| Compound | Case | Functional | Remark | In, Ga and H hyperfine-induced ESR width (SD of the full spectrum about its centre) [mT] | Standard deviation σ of the entire In, Ga and H hyperfine pattern in ESR after removing the nucleus with the largest contribution [mT] | Effective fraction of the ~170-atom cell over which the spin is delocalised (participation ratio) |
|---|---|---|---|---|---|---|
| melt-quenched amorphous InGaZnO₄ (quench rate 3 K/ps) | O vacancy holding one H (charge 0; as H on metal; the missing O was bonded to 3 In; nearest metals In at 2.1 Å, In at 2.1 Å, In at 2.2 Å, Zn at 2.9 Å and Ga at 3.5 Å) | HSE06 on r2SCAN geometries | not checked against measurements; a learned potential made the glass; it may ionize in a larger cell; this form is never the stable one in HSE06 | 165.5 | 105.8 | 0.080 |